Simulation summary

According to r²SCAN+rVV10, PtBa$_8$O$_2$ (space group C2/m) has a number of 5p electrons per barium atom in filled states of 5.9, a centroid of the occupied Ba 5p PDOS (E$_F$ = 0) of -14.31 eV, a number of 5d electrons per platinum atom in filled states of 9.5, a centroid of the occupied Pt 5d PDOS (E$_F$ = 0) of -3.05 eV, a number of 2p electrons per oxygen atom in filled states of 5.3 and a centroid of the occupied O 2p PDOS (E$_F$ = 0) of -3.91 eV. At the r²SCAN level, Co2IrSb6 (space group P-31m) shows a number of 3d electrons per cobalt atom in filled states of 8.1, a centroid of the occupied Co 3d PDOS (E$_F$ = 0) of -1.55 eV, a number of 5d electrons per iridium atom in filled states of 8.2, a centroid of the occupied Ir 5d PDOS (E$_F$ = 0) of -2.82 eV, a number of 5s electrons per antimony atom in filled states of 1.7 and a centroid of the occupied Sb 5s PDOS (E$_F$ = 0) of -9.18 eV. According to r²SCAN, FeCrB$_2$ (space group Amm2) has a number of 3d electrons per chromium atom in filled states of 5.2, a centroid of the occupied Cr 3d PDOS (E$_F$ = 0) of -2.88 eV, a number of 3d electrons per iron atom in filled states of 6.7, a centroid of the occupied Fe 3d PDOS (E$_F$ = 0) of -3.16 eV, a number of 2p electrons per boron atom in filled states of 2.6 and a centroid of the occupied B 2p PDOS (E$_F$ = 0) of -5.53 eV. At the r²SCAN level, Sc2GaSn3 (space group I41/amd) shows a number of 3d electrons per scandium atom in filled states of 2.0, a centroid of the occupied Sc 3d PDOS (E$_F$ = 0) of -1.62 eV, a number of 4s electrons per gallium atom in filled states of 1.3, a centroid of the occupied Ga 4s PDOS (E$_F$ = 0) of -5.84 eV, a number of 4p electrons per gallium atom in filled states of 2.1 and a centroid of the occupied Ga 4p PDOS (E$_F$ = 0) of -3.31 eV. According to r²SCAN+U, InSc$_3$Cu$_3$Ba$_3$O$_{12}$ (space group I222) has a number of 5p electrons per barium atom in filled states of 5.9, a centre of gravity of the occupied Ba 5p states with respect to the top of the valence band of -11.46 eV, a number of 3d electrons per copper atom in filled states of 9.3, a centre of gravity of the occupied Cu 3d states with respect to the top of the valence band of -4.01 eV, a number of 3d electrons per scandium atom in filled states of 1.3 and a centre of gravity of the occupied Sc 3d states with respect to the top of the valence band of -2.76 eV. According to r²SCAN+rVV10, Ca4SbAsI2 (space group P2/m) has a number of 5s electrons per antimony atom in filled states of 1.7, a centre of gravity of the occupied Sb 5s states with respect to the top of the valence band of -8.03 eV, a number of 5p electrons per antimony atom in filled states of 5.0, a centre of gravity of the occupied Sb 5p states with respect to the top of the valence band of -0.98 eV, a number of 4s electrons per arsenic atom in filled states of 1.8 and a centre of gravity of the occupied As 4s states with respect to the top of the valence band of -9.41 eV. According to r²SCAN, AgCu$_2$Pd$_5$Ca$_2$ (space group P4/mbm) has a number of 4d electrons per palladium atom in filled states of 9.6, a centroid of the occupied Pd 4d PDOS (E$_F$ = 0) of -2.45 eV, a number of 3d electrons per copper atom in filled states of 9.8, a centroid of the occupied Cu 3d PDOS (E$_F$ = 0) of -2.59 eV, a number of 4d electrons per silver atom in filled states of 9.9 and a centroid of the occupied Ag 4d PDOS (E$_F$ = 0) of -4.32 eV. According to r²SCAN, Aurivillius-phase W$_2$Bi$_2$O$_9$ (space group Pbcn) has a number of 2p electrons per oxygen atom in filled states of 4.9 and a centre of gravity of the occupied O 2p states with respect to the top of the valence band of -2.65 eV. According to r²SCAN+rVV10, NbLiCs$_2$S$_4$ (space group P$\bar{1}$) has a number of 5p electrons per cesium atom in filled states of 6.0, a centre of gravity of the occupied Cs 5p states with respect to the top of the valence band of -7.22 eV, a number of 4d electrons per niobium atom in filled states of 3.9, a number of 3p electrons per sulfur atom in filled states of 4.8 and a centre of gravity of the occupied S 3p states with respect to the top of the valence band of -1.37 eV. At the r²SCAN level, ordered In$_{1.5}$Ga$_{0.5}$O$_3$ (space group R$\bar{3}$) shows a number of 4p electrons per gallium atom in filled states of 0.7, a centre of gravity of the occupied Ga 4p states with respect to the top of the valence band of -3.18 eV, a number of 2p electrons per oxygen atom in filled states of 4.9 and a centre of gravity of the occupied O 2p states with respect to the top of the valence band of -1.96 eV. According to r²SCAN+rVV10, SiAsSe (space group Pnna) has a number of 3p electrons per silicon atom in filled states of 2.4, a number of 4s electrons per arsenic atom in filled states of 1.7, a centre of gravity of the occupied As 4s states with respect to the top of the valence band of -9.86 eV, a number of 4p electrons per arsenic atom in filled states of 3.4, a centre of gravity of the occupied As 4p states with respect to the top of the valence band of -2.53 eV and a number of 4p electrons per selenium atom in filled states of 4.4. According to r²SCAN, Sc$_6$Sb$_2$Te$_3$Se (space group C2/m) has a number of 3d electrons per scandium atom in filled states of 1.9, a centroid of the occupied Sc 3d PDOS (E$_F$ = 0) of -2.80 eV, a number of 5s electrons per antimony atom in filled states of 1.6, a centroid of the occupied Sb 5s PDOS (E$_F$ = 0) of -10.15 eV, a number of 5p electrons per antimony atom in filled states of 4.0 and a centroid of the occupied Sb 5p PDOS (E$_F$ = 0) of -3.19 eV.